r2SCAN+rVV10 run on rhombohedral K₃H(CO₃) (R3̄c, no. 167) finished: crystal density = 2.30 g cm⁻³, formation energy with respect to competing phases = 17 meV atom⁻¹, cohesive energy = 4.20 eV atom⁻¹
DFT-r2SCAN run on orthorhombic Ga₄As₂O₉ (Pmc2₁, no. 26) finished: crystal density = 5.20 g cm⁻³, formation energy with respect to competing phases = 36 meV atom⁻¹, cohesive energy = 4.62 eV atom⁻¹
DFT-r2SCAN run on orthorhombic Y₃Cu₅ (Cmcm, no. 63) finished: crystal density = 6.47 g cm⁻³, formation energy with respect to competing phases = 6 meV atom⁻¹, cohesive energy = 4.22 eV atom⁻¹, N(EF) = 0.62 per eV per atom
r2SCAN+rVV10 run on orthorhombic MgS₂Br₄ (P2₁2₁2, no. 18) finished: crystal density = 3.14 g cm⁻³, cohesive energy = 2.66 eV atom⁻¹